DFT results

With a hydrogen-like model (on r²SCAN's band mass), we obtain for interstitial Au in MgZnSiO4 (P4122) (remark: a hydrogen-like estimate) a defect's donor level, below the conduction-band bottom of 0.07 eV.
Calculations on H_i in BeCd3Te4 (P63mc, hexagonal) with r²SCAN+rVV10, against HSE06's band edges yield a defect's donor level, below the conduction-band bottom of 1.23 eV, a defect's acceptor level, above the valence-band top of 0.83 eV, a defect's deepest level, from the nearer band edge of 0.83 eV and a formation energy of interstitial H⁺ at the valence-band top of 1.16 eV.
Calculations on Mn on Fe's site in FeSi15H14 (P1) with r²SCAN, against HSE06's band edges yield a defect's donor level, below the conduction-band bottom of 1.89 eV, a defect's acceptor level, above the valence-band top of 0.84 eV, a defect's deepest level, from the nearer band edge of 0.84 eV, a peak energy of the acceptor's emission of 0.94 eV and a defect's classical barrier to capture of 0.52 eV.
Calculations on Li_Zn in Cs2S4Zn3 (Ibam, orthorhombic) with r²SCAN, against HSE06's band edges yield a defect's donor level, below the conduction-band bottom of 3.22 eV, a defect's acceptor level, above the valence-band top of 0.83 eV and a defect's deepest level, from the nearer band edge of 0.83 eV.
Calculations on interstitial H in CuZnBeAlTe4 (I-4) with r²SCAN, against HSE06's band edges yield a defect's donor level, below the conduction-band bottom of 1.86 eV, a defect's acceptor level, above the valence-band top of 0.74 eV, a defect's deepest level, from the nearer band edge of 0.74 eV and a formation energy of interstitial H⁺ at the valence-band top of 1.26 eV.
With r²SCAN, against HSE06's band edges, we obtain for H_i in NaNbO3 (R3c, rhombohedral) a defect's donor level, below the conduction-band bottom of 0.24 eV, a defect's acceptor level, above the valence-band top of 4.06 eV, a defect's deepest level, from the nearer band edge of 0.24 eV and a formation energy of interstitial H⁺ at the valence-band top, from H2 gas of -2.23 eV.
With r²SCAN, against HSE06's band edges, we obtain for Cr on Ge's site in SrGe4O9 (P321) a defect's donor level, below the conduction-band bottom of 3.00 eV, a defect's deepest level, from the nearer band edge of 2.21 eV and a defect's acceptor level, above the valence-band top of 3.87 eV.
Calculations on Cu_i in O8Sr6Zr (Fm-3m, cubic) with r²SCAN, against HSE06's band edges yield a defect's donor level, below the conduction-band bottom of 1.61 eV, a defect's deepest level, from the nearer band edge of 1.61 eV and a defect's acceptor level, above the valence-band top of 3.69 eV.
Calculations on H_i in BSe (R3m, rhombohedral) with r²SCAN+rVV10, against HSE06's band edges yield a defect's donor level, below the conduction-band bottom of 1.54 eV, a defect's acceptor level, above the valence-band top of 1.11 eV, a defect's deepest level, from the nearer band edge of 1.11 eV and a formation energy of interstitial H⁺ at the valence-band top of 1.28 eV.
Calculations on Zr_Al in AlAsO4 (P2/c, monoclinic) with r²SCAN+rVV10, against HSE06's band edges yield a defect's donor level, below the conduction-band bottom of 0.96 eV and a defect's deepest level, from the nearer band edge of 0.96 eV.
Calculations on Si_Al in Al3AsSe3 (Cmc21, orthorhombic) with r²SCAN+rVV10, against HSE06's band edges yield a defect's donor level, below the conduction-band bottom of 0.82 eV and a defect's deepest level, from the nearer band edge of 0.82 eV.
With r²SCAN, against HSE06's band edges, we obtain for Ga_Ge in AgBeGeLiS4 (I-4, tetragonal) a defect's donor level, below the conduction-band bottom of 3.06 eV, a dopant acceptor level above the valence-band top of 0.22 eV and a defect's deepest level, from the nearer band edge of 0.22 eV.